Computed values

| Crystal | Space group | Method | Result |
|---|---|---|---|
| Hf$_{5}$GaSb$_{3}$ | P6$_{3}$/mcm, #193 | r2SCAN meta-GGA | mean Bader charge (Hf) 1.16 e; mean Bader charge (Ga) -1.23 e; mean Bader charge (Sb) -1.52 e |
| Eu2SnO4 | Pbam | r2SCAN meta-GGA | mean Bader charge (Eu) 1.57 e; mean Bader charge (Sn) 2.39 e; mean Bader charge (O) -1.39 e |
| K$_{3}$NaRe$_{2}$O$_{9}$ | P6$_{3}$/mmc, #194 | r2SCAN meta-GGA | mean Bader charge (K) 0.88 e; mean Bader charge (Na) 0.89 e; mean Bader charge (Re) 3.06 e; mean Bader charge (O) -1.07 e |
| PbIn$_{2}$Br$_{2}$Cl$_{2}$ | C2/m, #12 | r2SCAN+rVV10 | mean Bader charge (Pb) 1.26 e; mean Bader charge (In) 0.75 e; mean Bader charge (Br) -0.66 e; mean Bader charge (Cl) -0.73 e |
| Sc$_{20}$O$_{19}$ | I4/m, #87 | r2SCAN meta-GGA | mean Bader charge (Sc) 1.51 e; mean Bader charge (O) -1.59 e |
| Cs$_{3}$AgSi$_{4}$ | Pmmn, #59 | r2SCAN meta-GGA | mean Bader charge (Cs) 0.74 e; mean Bader charge (Ag) -0.35 e; mean Bader charge (Si) -0.47 e |
| Sr4NiTaO8 | Cmmm | r2SCAN+U | mean Bader charge (Sr) 1.60 e; mean Bader charge (Ni) 1.47 e; mean Bader charge (Ta) 2.93 e; mean Bader charge (O) -1.35 e |
| Ni7SnP2 | I4/mmm | r2SCAN meta-GGA | mean Bader charge (Ni) 0.04 e; mean Bader charge (Sn) 0.51 e; mean Bader charge (P) -0.38 e |